{"compound": "Ti2MnS6", "space_group": "C2/m", "method": "rVV10", "atomic volume [Å3/atom]": 19}
{"compound": "Ga3AlB4N8", "space_group": "Pm", "method": "mBJ", "calculated largest energy gap near the Fermi level [eV]": 1.912, "calculated highest occupied to lowest unoccupied eigenvalue gap [eV]": 1.912}
{"compound": "Ce2Pt2In", "space_group": "P4/mbm", "method": "GGA-PBEsol", "atomic volume [Å3/atom]": 22}
{"compound": "BeGeAs2", "space_group": "I-42d", "system": "(110) surface, 15.3 Å film", "method": "MS2", "ionization potential (IP) [eV]": 5.2}
{"compound": "Ca2CdO3", "space_group": "P-3m1", "system": "(10-10) surface, 8.8 Å thick", "method": "HSEsol", "electron affinity (EA) [eV]": 2.3}
{"compound": "Sr3Al2Ge2", "system": "slab model of the (010) surface, thickness of about 7 Å, with substitution of the outermost Al by In", "method": "r²SCAN", "E_vac − E_F [eV]": 3.4}
{"compound": "Ga7AlN6P2", "space_group": "Pm", "system": "neutral Ga vacancy (site 4 of 5), 32 atoms per supercell", "method": "r²SCAN", "mean radial shift ⟨Δr⟩ of the defect's first neighbours (negative if inward) [Å]": 0.112, "max. displacement of host atoms [Å]": 0.498}
{"compound": "Mg3Sc4Rh", "space_group": "P4/mmm", "system": "(110) surface, 11.5 Å thick", "method": "r²SCAN", "calculated band gap [eV]": 0.0}
{"compound": "rubidium hexachlorotechnetate(IV)", "space_group": "Fm-3m", "system": "neutral Rb vacancy, 36-atom cell, chemical potentials of the pure elements", "method": "PET-OMat-S (machine-learned potential)", "defect formation enthalpy ΔH_f [eV]": 4.0}
{"compound": "TiSn2S2Se4", "space_group": "P-3m1", "system": "P dopant on a Se site (next to 3 Ti), 1/16 substitution", "method": "r2SCAN+D3(BJ)", "remark": "doubtful: the moment doesn't fit the electron count, so bands are partly filled on this k-mesh", "net μ_spin per cell [Bohr magnetons]": 0.556, "largest local spin magnetic moment μ_spin [Bohr magnetons]": 0.091}
{"compound": "KLiCrO4", "space_group": "I-4", "method": "PET-MAD-S 1.6 (machine-learned potential)", "remark": "doubtful: the cell is unstable against strain in DFT", "elastic stiffness constant C11 [GPa]": 48.20, "elastic stiffness constant C12 [GPa]": 24.01, "elastic stiffness constant C13 [GPa]": 26.32, "elastic stiffness constant C33 [GPa]": 35.82, "elastic stiffness constant C44 [GPa]": -46.37}
{"compound": "InGaAsSb", "space_group": "I212121", "system": "neutral In-on-Sb antisite defect, 32 atoms per supercell", "method": "HSE06", "calculated highest occupied to lowest unoccupied eigenvalue gap [eV]": 0.000}
{"compound": "GaAl5As3Sb3", "space_group": "Pm", "system": "neutral Al-on-Sb antisite defect (site 2 of 3), 48 atoms per supercell", "method": "HSE06", "remark": "doubtful", "calculated largest energy gap near the Fermi level [eV]": 0.598, "calculated highest occupied to lowest unoccupied eigenvalue gap [eV]": 0.598}
{"compound": "Au2Sn", "space_group": "I4/mmm", "system": "(001) surface, 12.7 Å film", "method": "r²SCAN", "N(E) within ~0.2 eV of E_F [states/eV per atom]": 0.346}
{"compound": "La2Al2Se", "space_group": "R-3m", "method": "N12", "N(E) within ~0.2 eV of E_F [states/eV per atom]": 0.526}
{"compound": "AgBSe2", "space_group": "I-42d", "method": "MS1", "directional harmonic mean hole mass ⟨1/m_h*⟩⁻¹ [m₀]": 0.661}
{"compound": "CrFePd5Pt", "space_group": "Amm2", "method": "GGA-PBEsol", "formation enthalpy [eV/atom]": -0.1}
{"compound": "Ti2CuAl3", "space_group": "P63/mmc", "method": "EAM (force field)", "remark": "doubtful: it relaxed to a cell whose proportions differ from the given one's by over 8%", "modulus of rigidity (Hill average) [GPa]": 21.50, "Young's modulus (Voigt–Reuss–Hill average) [GPa]": 58.60, "elastic stiffness constant C11 [GPa]": 101.6, "elastic stiffness constant C12 [GPa]": 52.31, "elastic stiffness constant C13 [GPa]": 57.78, "elastic stiffness constant C33 [GPa]": 100.5}
{"compound": "CuB2C8N8", "system": "P substituting for N (site 1 of 3) in a sheet, 1 in 8", "method": "r2SCAN+D4", "remark": "doubtful", "electron affinity (EA) [eV]": 5.4}
{"compound": "Rb2LiAlF6", "space_group": "P-3m1", "system": "(11-20) surface, 8.8 Å thick", "method": "HLE16", "electron affinity (EA) [eV]": 2.0}
{"compound": "Sn2PtSe6", "space_group": "R-3", "system": "ultrathin sheet, number of layers: 1", "method": "LDA", "calculated band gap [eV]": 1.4}
{"compound": "β-mercury tetraborate", "system": "neutral Hg vacancy, 48 atoms per supercell", "method": "HSE06", "calculated largest energy gap near the Fermi level [eV]": 4.362, "calculated highest occupied to lowest unoccupied eigenvalue gap [eV]": 1.327, "net μ_spin per cell [Bohr magnetons]": 2, "largest local spin magnetic moment μ_spin [Bohr magnetons]": 0.394}
{"compound": "Ni3GeSe4", "space_group": "I-42m", "method": "r²SCAN", "N(E) within ~0.4 eV of E_F [states/eV per atom]": 0.770}
{"compound": "TaCo8", "space_group": "I4/mmm", "method": "EAM (force field)", "modulus of rigidity (Hill average) [GPa]": 67.35, "Young's modulus (Voigt–Reuss–Hill average) [GPa]": 180.4, "elastic stiffness constant C11 [GPa]": 288.3, "elastic stiffness constant C12 [GPa]": 102.9, "elastic stiffness constant C13 [GPa]": 165.6, "elastic stiffness constant C33 [GPa]": 237.4}
{"compound": "ZnInPS", "space_group": "R3m", "system": "Ga dopant on a Zn site, 1/7 substitution", "method": "r²SCAN", "lattice parameter a [Å]": 4.064, "lattice constant c [Å]": 19.44, "average distance from the impurity site to the 4 nearest atoms [Å]": 2.553, "ΔV_atom/V_atom [%]": 1.021}
{"compound": "Sc3InGa2Al4N10", "space_group": "C2", "method": "PET-MAD-S 1.6 (machine-learned potential)", "compression modulus [GPa]": 175}
{"compound": "La4H3FCl8", "space_group": "Imm2", "method": "PBEsol+D3(BJ)", "remark": "doubtful", "directional harmonic mean hole mass ⟨1/m_h*⟩⁻¹ [m₀]": 4.059}
{"compound": "Zr3RhCu2Al3", "space_group": "P-62m", "method": "GGA-PBEsol", "atomic volume [Å3/atom]": 16}
{"compound": "LaPd4P2", "space_group": "P42/mnm", "system": "neutral P-on-Pd antisite defect, 28 atoms per supercell", "method": "HSE06", "N(E) within ~0.4 eV of E_F [states/eV per atom]": 0.370}
{"compound": "Sr2Ir3AuGa4", "space_group": "C222", "system": "Al dopant on a Ga site (site 1 of 3), 1/12 substitution", "method": "BEEF-vdW", "remark": "doubtful: it includes the strain energy of another functional's geometry", "substitution energy [eV]": -0.4}
{"compound": "BaMg", "space_group": "P4/mmm", "system": "(101) surface, 12.1 Å thick", "method": "LDA", "surface formation energy [J/m2]": 0.7}
{"compound": "GeSi5", "space_group": "Pmn21", "method": "LDA", "calculated band gap [eV]": 0.4}